Calculated properties

AsPt<sub>3</sub>Sr (P4mm, #99); r2SCAN; calculated density 12.83 g/cc; E<sub>hull</sub> (compound itself excluded from the hull) 27 meV/atom; cohesive energy 5.12 eV per atom; density of states at the Fermi level 0.62 per eV per atom
CuSb (P6<sub>3</sub>/mmc, #194); Eliashberg theory (on r2SCAN's linear response, with PBEsol's spin-orbit correction); intrinsic coherence length ξ<sub>0</sub> (r²SCAN, SOC-corrected where applicable) 353 nm; λ⟨ω²⟩ (r2SCAN, with any SOC correction) 91 meV²; Allen-Dynes logarithmic average frequency ω<sub>ln</sub> (r2SCAN, any SOC correction included) 10.0 meV
MgNiO<sub>8</sub>P<sub>2</sub>Sr (P-1, #2); r2SCAN+U; mean free path at which the normalized cumulative κ<sub>ph</sub> reaches 0.5 at 300 K in r²SCAN+U BTE calculations 24.8 nm; r2SCAN+U BTE 4ph share of heat-carrying phonon scattering at T = 300 K 9.5 %
rutile MgF2 (P42/mnm); r2SCAN; modulus of rigidity (G) 55 GPa; Young's modulus (Y) 141 GPa [experiment: shear modulus 54.6 GPa (rutile, single crystal, 293 K, Hill average from single-crystal constants, ultrasonic pulse), Young's modulus 142 GPa (polycrystal, 293 K, hot pressed)]
AgCuZn<sub>2</sub> (P4/mmm, #123); r2SCAN; calculated density 8.98 g/cc; E<sub>hull</sub> (compound itself excluded from the hull) 24 meV/atom; cohesive energy 2.50 eV per atom; density of states at the Fermi level 0.22 per eV per atom
Al<sub>2</sub>OSc<sub>6</sub> (Fm-3m, #225); r2SCAN, Reuss's bound at 300 K; r2SCAN Reuss-averaged bulk modulus at 300 K 80.5 GPa
Co<sub>3</sub>Fe<sub>13</sub> (P4/mmm, #123); r2SCAN+DMFT at 600 K with a fixed double counting; daylight transmittance of a 10 nm film of the metal from dynamical mean-field theory 18 %; energy gap of the paramagnetic phase in the DMFT optical-response calculation 0.0 eV; optical spectral weight ratio SW_DMFT/SW_band (0.5 eV cutoff) 62 %; DMFT absorption coefficient at 5000 nm 39.2 per μm; reflectance at a wavelength of 5000 nm from dynamical mean-field theory 88 %; solar-weighted absorptance of a smooth, flat surface from dynamical mean-field theory 28.2 %
langasite Ba<sub>3</sub>Fe<sub>3</sub>O<sub>14</sub>Si<sub>2</sub>Ta; r2SCAN; volume per atom 15 Å^3/atom
(1 1 1) B2 PtSc surface (Pm-3m, #221); r2SCAN; work function 3.5 eV
(10-17) BiInTe<sub>2</sub> surface (R-3m, #166); r2SCAN; E<sub>surf</sub> 0.2 J/m2
Ba5Sb4 (Cmce); r2SCAN; magnetization M 0.0 μB per atom
Ho5Tl2Sb2 (Cmce); PBEsol; enthalpy of formation -0.8 eV per atom
Hg2Sb2O7 (Fd-3m); r2SCAN+rVV10; magnetization M 0.0 μB per atom
As<sub>2</sub>Ba<sub>2</sub>Cd<sub>2</sub>MnO<sub>2</sub> (I4/mmm, #139); r2SCAN; magnetization M 0.0 μB per atom
MgO<sub>4</sub>SnZn (Imma, #74); r2SCAN; magnetization M 0.0 μB per atom
(0 1 0) AlCa<sub>3</sub>Zn surface (Cmcm, #63); r2SCAN+rVV10; E<sub>surf</sub> 0.6 J/m2
N<sub>2</sub>NbO<sub>2</sub>Ta (C2/m, #12); r2SCAN; ε<sub>elec</sub> from r2SCAN 7.26
Lu<sub>2</sub>O<sub>6</sub>W (P2/c, #13); DD-r2SCANH with spin-orbit coupling; theoretical bandgap 5.4 eV
3R-CaGe<sub>2</sub>; r2SCAN; transport spin polarization (negative if minority spins dominate) 0.00 %; minimum directional plasma frequency 1.62 eV; ħω_p (largest principal component) 2.30 eV; resistivity scaling figure of merit ρ<sub>0</sub> × λ 74.3 10⁻¹⁶ Ω m²; resistivity–mean free path product along the most favorable axis 58.6 10⁻¹⁶ Ω m²; (ρλ)_max (worst axis) 85.9 10⁻¹⁶ Ω m²
O<sub>3</sub>RbTiTl (Cmcm, #63); r2SCAN+rVV10; compression modulus 46 GPa
N<sub>3</sub>Sc<sub>2</sub>Ti (P-3m1, #164); r2SCAN, for the best-conducting or the mean polarisation; photon energy for an interband contribution of 1 to the imaginary permittivity (light polarized along the best-conducting direction or polarization-averaged) 0.65 eV; lowest plasmon energy (best-conducting or mean polarization) 1.71 eV
Cs<sub>2</sub>Se<sub>3</sub>Zr (Cmcm, #63); r2SCAN; volume per atom 38 Å^3/atom
(0 1 1) Cr<sub>11</sub>Mo<sub>5</sub> surface (Pm, #6), without spin polarization; LDA; E<sub>surf</sub> 3.3 J/m2
(1 0 0) Pd<sub>4</sub>Te surface (Fdd2, #43); r2SCAN; work function 4.8 eV